DFT results

r²SCAN+D3(BJ) gives Ca4H6BrCl [C2/m] (+1.5% biaxial strain in the (010) plane) (remark: without LO-TO splitting) a top optical phonon of 1164 cm⁻¹.

Stillinger-Weber (force field) gives Cd3HgZn2Te6 [Cm] (+1% biaxial strain in the (100) plane) (remark: without LO-TO splitting) a top optical phonon of 259 cm⁻¹.

DFT (PBEsol) predicts that Sn3PbSi2 [Imm2] (+3.6% biaxial strain in the (100) plane) (remark: without LO-TO splitting) has a top optical phonon of 308 cm⁻¹.

r2SCAN meta-GGA gives TiNbAu [P4/nmm] (pressure: 8 GPa) (remark: without LO-TO splitting) a top optical phonon of 266 cm⁻¹.

r2SCAN meta-GGA gives InSnF5 [Immm] (remark: without LO-TO splitting) a top optical phonon of 576 cm⁻¹.

DFT (PBEsol) predicts that Sr2SnS3Se [Ama2] (remark: without LO-TO splitting) has a top optical phonon of 346 cm⁻¹.

HSE12s gives B5PAs2Sb2 [Imm2] (remark: without LO-TO splitting) a top optical phonon of 743 cm⁻¹.

r2SCAN meta-GGA predicts that MgLaNi2As2 [P-3m1] (remark: without LO-TO splitting) has a top optical phonon of 276 cm⁻¹.

DFT (PBEsol) gives CuHg2TlTe4 [Cm] (remark: without LO-TO splitting) a top optical phonon of 171 cm⁻¹.

r2SCAN meta-GGA predicts that NbRu2Al [Fm-3m] (+0.5% biaxial strain in the (001) plane) (remark: without LO-TO splitting) has a top optical phonon of 307 cm⁻¹.

PET-OMat-S (machine-learned potential) gives YAg2Zn2 [I4/mmm] ((110) in-plane biaxial strain of -2.4%) (remark: without LO-TO splitting) a top optical phonon of 242 cm⁻¹.

PET-OMAD-S (machine-learned potential) gives ordered SnS0.25Te0.75 [R-3m] (remark: without LO-TO splitting) a top optical phonon of 180 cm⁻¹.